Calculated properties

wurtzite aluminum antimonide, n-type carriers by r2SCAN+SOC => 900 K Seebeck coefficient when doped to 1e+18 carriers per cubic centimeter -730 μV/K, 900 K Seebeck coefficient when doped to 1e+19 carriers per cubic centimeter -536 μV/K, 900 K Seebeck coefficient when doped to 1e+20 carriers per cubic centimeter -339 μV/K, 900 K Seebeck coefficient when doped to 1e+21 carriers per cubic centimeter -149 μV/K